Computed values

Calculations on Ag3AsS4 in P-43n with r2SCAN yield an EFG tensor eigenvalue V_zz for Ag of 13.7 ×10²¹ V/m², a (V_xx − V_yy)/V_zz at the Ag site of 0.00, an EFG tensor eigenvalue V_zz for As of 0.00 ×10²¹ V/m², an EFG tensor eigenvalue V_zz for S of 19.7 ×10²¹ V/m², a (V_xx − V_yy)/V_zz at the S site of 0.00 and an absolute value of the nuclear quadrupole coupling constant of sulfur of 33.1 MHz.

Calculations on Cu3Ga in Pm-3m with r2SCAN yield an imaginary dielectric function ε_2 (interband only) at 0.5 eV of 38, an imaginary dielectric function ε_2 (interband only) at 0.75 eV of 15, an imaginary dielectric function ε_2 (interband only) at 1 eV of 4.7, an imaginary dielectric function ε_2 (interband only) at 1.25 eV of 2.7, an imaginary dielectric function ε_2 (interband only) at 1.5 eV of 3.4 and an imaginary dielectric function ε_2 (interband only) at 2 eV of 12.

With r2SCAN, we obtain for BaCaGa3 in Cmcm an average Bader charge of Ba of 1.21 e, an average Bader charge of Ca of 1.37 e and an average Bader charge of Ga of -0.86 e.

With r2SCAN, we obtain for Bi2V3S6 in P6_3/mcm a normalized volume derivative of the magnetic moment, (V/M)(dM/dV) of 5.56 and a B of 55.8 GPa.

Calculations on HfZr2Pt4Sb4 in I-42m with r²SCAN+SOC yield an E_g (r2SCAN+SOC) of 0.93 eV.

With r2SCAN, we obtain for Mg2HfIn4 in Cmmm a reflectance at 450 nm of 59 %, a reflectance at 550 nm of 58 %, a reflectance at 633 nm of 61 % and a reflectance at 650 nm of 62 %.

Calculations on SrCuPuS3 in Cmcm with HSE06 yield a calculated electronic band gap of 1.26 eV.

With r2SCAN, we obtain for Rh2ZnGa in P4/mmm a bare Drude plasma energy of 5.79 eV, a minimum unscreened ħω_p over polarizations of 5.71 eV, a ħω of the lowest plasmon of 19.14 eV, a fraction of incident sunlight absorbed by an opaque specimen of 43 %, a daylight transmission at 10 nm thickness of 26 % and a width of the photon-energy range with hyperbolic dispersion of 0.00 eV.

Calculations on NaSn(HPO4)F in Pnma with r2SCAN yield a r2SCAN gap without SOC of 3.86 eV.

With r2SCAN, we obtain for Sc6Ag5Ga in Cmmm a L* value of 68, a CIELAB a* of 5, a b* coordinate in CIELAB colour space of -2 and a CIELAB chroma C* of 5.

Calculations on NiCu in I4_1/amd with r2SCAN yield an average nickel spin moment with its induced spin polarisation included of 0.50 μ_B.

With r²SCAN+rVV10, we obtain for RbHg2F in Cmcm an EFG tensor eigenvalue V_zz for Rb of 7.34 ×10²¹ V/m², a (V_xx − V_yy)/V_zz at the Rb site of 0.03, an absolute value of the nuclear quadrupole coupling constant of rubidium of 23.7 MHz, a highest ν_NQR(Rb) of 11.8 MHz, an EFG tensor eigenvalue V_zz for F of 1.46 ×10²¹ V/m² and a (V_xx − V_yy)/V_zz at the F site of 0.10.

Calculations on Sr2CaPt7Al2 in R-3m with r2SCAN yield an imaginary dielectric function ε_2 (interband only) at 3 eV of 9.5 and an imaginary dielectric function ε_2 (interband only) at 5 eV of 4.7.

Calculations on Cs2SrBr2Cl2 in I4/mmm with r²SCAN+rVV10 yield a valence-band hole effective mass within the ab plane of 4.7 mₑ and a hole effective mass along c of 5.1 mₑ.

Calculations on Lu5Zr3Ni16As12 in P-62m with r2SCAN yield an average Bader charge of Lu of 1.72 e, an average Bader charge of Zr of 1.63 e, an average Bader charge of Ni of -0.18 e and an average Bader charge of As of -0.89 e.

Calculations on LiGd2AsS2 in Immm with r2SCAN yield an electron effective mass along a of 0.22 mₑ, an electron effective mass along c of 0.41 mₑ and a m_e* along b of 1.4 mₑ.